Calculated properties

hybrid DFT (HSE06) run on orthorhombic Br3CsPb (Pnma, orthorhombic) finished: calculated band gap = 2.6 eV
hybrid DFT (HSE06) run on Cl8PuSn2Tl (P-1, triclinic) finished: calculated band gap = 3.3 eV
DFT (r2SCAN) run on LuNiSn4 (Cmmm, orthorhombic) finished: calculated band gap = 0.0 eV
hybrid DFT (HSE06) run on Bi2CmO4Cl (P4/mmm) finished: calculated band gap = 1.6 eV
hybrid DFT (HSE06) run on SrMnIrGe2 (I-4m2) finished: calculated band gap = 0.0 eV
r²SCAN+rVV10 run on C9H9N3O6RbS2V (P-1, triclinic) finished: calculated band gap = 2.0 eV
hybrid DFT (HSE06) run on C2H6MnO6S (Fddd) finished: calculated band gap = 6.4 eV
hybrid DFT (HSE06) run on ordered CuIn0.5Ga0.5O2 (P-3m1, trigonal) finished: calculated band gap = 1.9 eV
hybrid DFT (HSE06) run on CsCuHgF6 (Imma) finished: calculated band gap = 2.7 eV
hybrid DFT (HSE06) run on AsHLi2S4 (Pmn21, orthorhombic) finished: calculated band gap = 2.8 eV
hybrid DFT (HSE06) run on Ag2AlS4Sb (P1, triclinic) finished: calculated band gap = 1.8 eV
hybrid DFT (HSE06) run on Cl8H2IrRb (P-1, triclinic) finished: calculated band gap = 1.2 eV
DFT (r2SCAN) run on S3Ti2 (P-31c, trigonal) finished: calculated band gap = 0.0 eV
hybrid DFT (HSE06) run on AgCeCl6 (C2/m, monoclinic) finished: calculated band gap = 1.4 eV
hybrid DFT (HSE06) run on Ag3OsBr2Cl6 (C2/m) finished: calculated band gap = 0.5 eV
hybrid DFT (HSE06) run on Br3CdH4N (Pnma, orthorhombic) finished: calculated band gap = 4.1 eV
r²SCAN+rVV10 run on GaPoCl (Pnnm) finished: calculated band gap = 1.8 eV
hybrid DFT (HSE06) run on Al2MgO6Ti (R3, rhombohedral) finished: calculated band gap = 5.2 eV
r²SCAN+rVV10 run on CsCl-type NpTe finished: calculated band gap = 0.0 eV
hybrid DFT (HSE06) run on CrGeOS (R3m, rhombohedral) finished: calculated band gap = 0.0 eV
hybrid DFT (HSE06) run on C12H12N6O2 (P21/c, monoclinic) finished: calculated band gap = 3.9 eV
hybrid DFT (HSE06) run on In3SbTe2 (P-3m1, trigonal) finished: calculated band gap = 0.0 eV
hybrid DFT (HSE06) run on NpSe4Tl5 (C2/m, monoclinic) finished: calculated band gap = 0.5 eV
r²SCAN+U run on C2KNiO6 (R-3, rhombohedral) finished: calculated band gap = 0.0 eV